Calculated properties

crystal & space group & functional & modulus of rigidity (G) [GPa] & Young's modulus (Y) [GPa] \\
\hline
As6 Cd3 Si1 & Pnn2 & r2SCAN+rVV10 & 22 & 59 \\
Al1 P1 Ru2 & P2₁ & r2SCAN meta-GGA & 99 & 254 \\
Be1 Te2 Zn1 & P4̄m2 & r2SCAN meta-GGA & 32 & 81 \\
Fe1 P1 Pd1 & Pnma & r2SCAN meta-GGA & 69 & 181 \\
Ti4AlSiN2 & Pmmn & r2SCAN meta-GGA & 132 & 318 \\
Be1 Fe2 Si2 Ti1 & C2/m & r2SCAN meta-GGA & 66 & 173 \\
RuVO4 & P21 & r2SCAN meta-GGA & 99 & 260 \\
Cs1 Ge2 Si4 Te6 Ti6 & Fmmm & r2SCAN meta-GGA & 23 & 56 \\